compound	space group	case	method	remark	result
Li4ZnN2	R-3m	-	LDA	-	energy of formation -0.68 eV per atom
MgCd2STe2	C2	-	PBEsol	without LO-TO splitting	top optical phonon 292 cm⁻¹
Al$_2$Be$_2$N$_3$P$_3$Si$_2$	P1, #1	-	PET-OMat-S+D3(BJ) (machine-learned potential)	-	shear modulus (Hill average) 79.89 GPa; Young's modulus (Hill average) 201.5 GPa; highest zone-centre vibration of the computed cell 758.1 cm⁻¹; energy of mixing from BeAlSiN3 and BeAlSiP3 in the Cc structure 232.4 meV/atom; Poisson's ratio (Hill average) 0.261; longitudinal speed of sound in a polycrystal 9.198 km/s
CoGe$_2$Hf$_2$Zn	P3m1, #156	-	HISS+SOC	-	volume 15.8 Å³ per atom
In2Ga4As3Sb3	P3m1	-	r2SCAN	-	energy of formation -0.31 eV per atom
ordered Sn$_{0.25}$Si$_{0.75}$	R$\bar{3}$m, #166	-	MACE-MPA-0 (machine-learned potential)	without LO-TO splitting	top optical phonon 427 cm⁻¹
ZnMnP	P4/nmm	-	r2SCAN	-	volume 13.5 Å³ per atom
Cd$_3$Se$_7$Zn$_4$	R3m, #160	-	HSE06	-	theoretical smallest direct gap 1.717 eV
Al$_2$K$_2$Se$_3$Te	C2, #5	on the lattice of Ag2Al2Se3Te	PBEsol	without LO-TO splitting	top optical phonon 419 cm⁻¹
AlBiS2	P2/c	-	PET-OMat-S (machine-learned potential)	-	bulk modulus 69 GPa
As$_2$BiH$_3$Sr$_3$Zn$_3$	R3, #146	at 5 GPa	r2SCAN	-	lowest optical phonon at the zone centre (negative if imaginary) 77.27 cm⁻¹
ordered GaTe$_{0.75}$Se$_{0.25}$	P3m1, #156	+0.75% shear strain between [0001] and [11-20]	r2SCAN+D3(BJ)	-	energy relative to the unstrained cell 0.043 meV/atom; shear stress 0.063 GPa